1. CH<sub>2</sub>CH* + O* -> CH<sub>2</sub>C* + OH* on Mo (110): r2SCAN+rVV10//rev-vdW-DF2 (remark: not checked against measurements) reaction energy (each species adsorbed separately) 0.89 eV